rev-vdW-DF2//r²SCAN+rVV10 predicts that the etch step (*NH)(*O)2SiF + H(g) → (*O)2SiHF + *NH• (H• breaking the Si-N back bond, from the Si side; NH in place of one of the site's O neighbours) on α-cristobalite SiO₂(101) with a single-silanol density of 4.9 × 10^14 cm⁻² (1.63 nm² cell) (remark: r2SCAN+rVV10 missed its lab check on barriers; semilocal DFT tends to lower or remove radicals' barriers; the saddle may be that of another motion) has an energy barrier from the adsorbed state of 1.57 eV, an energy of the transition state relative to the isolated reactants of 1.50 eV and an effective barrier, defined as the largest rise from any state to a later state of 1.57 eV.

r²SCAN+rVV10 predicts that the reaction O-H* + RuCpEt(CO)2 → O-RuEt(CO)2* + CpH (RuCpEt(CO)2 = dicarbonyl(cyclopentadienyl)(ethyl)ruthenium) on hydroxylated monoclinic ZrO2(-111), with 4.5 bridging OH per nm² (1.33 nm² cell) (remark: this method missed its lab check on barriers) has a reaction barrier from the adsorbed state of 1.31 eV and an apparent barrier (transition state vs. separated reactants) of 0.35 eV.

r²SCAN+rVV10 gives the reaction C5H9O2* + H2 → tBuCOOH + H* at a full inhibitor layer of pivalic acid (bound by tBuCOOH + OH* → C5H9O2* + H2O; 3.6 per nm²) on OH-terminated amorphous Al₂O₃ (7.2 OH nm⁻²) (1.11 nm² cell) (remark: this method missed its lab check on layers' densities and losses; a higher saddle may lie on the way; one patch of a glass that a learned potential made; the slab has a lower form) a reaction barrier from the adsorbed state of 1.18 eV and an apparent barrier (transition state vs. separated reactants) of 1.14 eV.

rev-vdW-DF2//r²SCAN+rVV10 gives the reaction RuEt(CO)2* + H2 → RuH(CO)2* + C2H6 (with further changes of bonds) on Si(100)-(2×1), with one H on each dimer atom, carrying the product of Si-H* + RuCpEt(CO)2 → Si-RuEt(CO)2* + CpH (1.18 nm² cell) (remark: not checked against measurements; a lower path may exist; includes a rearrangement of the surface) a reaction barrier from the adsorbed state of 0.70 eV.

rev-vdW-DF2//r²SCAN+rVV10 gives the reaction N-H* + Si2Cl6 → N-SiCl3* + SiHCl3 (first ligand exchange; SiCl3 = trichlorosilyl) on β-Si3N4(0001) with 6.0 NH2 and 6.0 NH per nm² (1.50 nm² cell) (remark: r2SCAN+rVV10 missed its lab check on barriers; a higher saddle may lie on the way; other bonds change too) an energy barrier measured from the adsorbed state of 1.23 eV and an overall energy barrier including desorption (largest rise from any state to a later one) of 1.23 eV.

rev-vdW-DF2 on r²SCAN+rVV10 geometries predicts that the reaction Hf-O + NH3 → Hf-NH2 + H-O of one molecule with one Hf-O bond in HfO₂ in the amorphous state (at one 2.04 Å bond picked as typical, with the attacked Hf bonded to 6 O, and the leaving O to 3 Hf at angles of 103° and 140° to the bond) (remark: barely checked against measurements; a learned potential made the glass; other bonds change too; probably about 0.2 eV too low, to judge by coupled cluster on molecules; the search is unsure in glasses with a metal; includes the molecule's move from another atom, where it may react more easily; the attacked bond doesn't fully break) has a reaction barrier measured from the molecule's most stable state beside the bond of 2.31 eV.

RPBE//r²SCAN+rVV10 predicts that the reaction SiH2Cl* → SiH* + HCl(g) (elimination from an adsorbed fragment; the group's Cl leaves with one of its own H atoms) at two bonded surface atoms (Ge-SiH2Cl and Ge-H) on Si(110) surface with all other surface sites capped by H (1.25 nm² cell) (remark: not checked against measurements) has an energy barrier of 2.50 eV, a reverse barrier from the adsorbed products of 0.14 eV and an overall energy barrier including desorption (largest rise from any state to a later one) of 2.50 eV.

RPBE//r²SCAN+rVV10 predicts that the reaction SiCl2(g) → SiCl2* (addition to dangling bonds; the Si atom bridges the two sites) at an atom of a step's edge and the lower terrace's nearest (bare Si and bare C) on otherwise hydrogen-covered (0001̄) face of 4H-SiC with bilayer steps (2.62 nm² cell) (remark: r2SCAN+rVV10 missed its lab check on barriers; a barrierless path may exist) has an energy barrier measured from the adsorbed state of 0.06 eV, an apparent activation energy (TS relative to the separated reactants) of -0.68 eV and a reverse barrier height Eb,rev of 2.19 eV.

r²SCAN+rVV10 gives the etch step SF6(g) → F (on 1 Ti) + SF5 (on 1 O) (SF6 breaking its S-F bond) on anatase TiO₂(101) without adsorbates (1.16 nm² cell) (remark: not checked against measurements) an energy barrier from the adsorbed state of 2.41 eV, an energy of the transition state relative to the isolated reactants of 2.05 eV, a transition-state energy relative to the final state, ETS − EFS of 3.36 eV and an effective barrier, defined as the largest rise from any state to a later state of 2.41 eV.